First-principles data

crystal & symmetry & method & density of states at the Fermi level [per eV per atom] \\
\hline
Pt$_{7}$InBi$_{2}$P$_{2}$ & I4/mmm & r²SCAN & 0.25 \\